Simulation summary

Task: estimate the r2SCAN+D3(BJ)-ATM result for Zr<sub>4</sub>AsSe<sub>3</sub>S<sub>2</sub> (space group C2/m, no. 12) (remark: doubtful: it includes the strain energy of another functional's geometry).
Answer: energy relative to the composition-weighted average of Zr<sub>4</sub>AsSe<sub>5</sub> and Zr<sub>4</sub>AsS<sub>5</sub> in their C2/m forms -4.157 meV per atom